First-principles data

- SnCs2S3 [C2/m]: r2SCAN+rVV10 shear modulus 5.5 GPa, Young's modulus 15.0 GPa, Poisson ratio 0.36, density 3.73 g/cm³, hydrostatic bulk modulus 16.7 GPa, universal anisotropy index 8.2
- Au6MgSb [P4/mmm]: r2SCAN unscreened plasma energy of free electrons 5.68 eV, least unscreened plasma energy over polarisations 5.12 eV, plasmonic quality −ε1/ε2 at 633 nm 1.0, sunlight absorbed by an opaque piece 28 %, daylight through a 10 nm film 28 %, width of hyperbolic range 0.00 eV
- Ti6Ni5Cu [P-1]: r2SCAN field gradient Vzz (Cu) -2.85 ×10²¹ V/m², field gradient's asymmetry (Cu) 0.60, quadrupole coupling size (Cu) 15.2 MHz, highest NQR line (Cu) 8.03 MHz
- CmFeAsO [P4/nmm]: r2SCAN formation energy -1.9 eV per atom
- Pb2TlRbI6 [R3]: r2SCAN+rVV10 calculated band gap 2.3 eV
- AgPt2Pd [P4/mmm]: r2SCAN interband ε2 (3 eV) 10, interband ε2 (5 eV) 4.5
- CrGa2NiO6 [C2/c]: r2SCAN+U mean Bader basin volume (Ni) 8.5 Å³, mean Bader basin volume (Ga) 8.5 Å³, mean Bader basin volume (Cr) 6.9 Å³, mean Bader basin volume (O) 12.1 Å³
- Pd2PTe2 [P63/mmc]: r2SCAN+rVV10 mean Bader charge (Pd) -0.07 e, mean Bader charge (P) -0.14 e, mean Bader charge (Te) 0.14 e
- AgLa2Si3 [Fmmm]: r2SCAN formation energy -0.7 eV per atom
- NaTlS2O7 [P-1]: r2SCAN volume 15 Å³ per atom
- Ba2OS [Pmn21]: r2SCAN+rVV10 bulk modulus 53 GPa
- FeSb2F12 [P-1]: r2SCAN+U+rVV10 sizes of spin moments (with spin-orbit coupling, Fe) 3.49 μB
- Cu4Sr5 [P63/mcm]: r2SCAN mean Bader charge (Sr) 1.19 e, mean Bader charge (Cu) -1.49 e
- IrLaCl [P-3m1]: r2SCAN+rVV10 volume 27 Å³ per atom
- GaRhNiTi [F-43m]: r2SCAN mean Bader charge (Ti) 1.46 e, mean Bader charge (Ni) -0.44 e, mean Bader charge (Rh) -1.23 e, mean Bader charge (Ga) 0.21 e
- ReTbBa2O6 [Fm-3m]: r2SCAN wavelength (dip in reflectance) 690 nm, reflectance (dip in reflectance) 2 %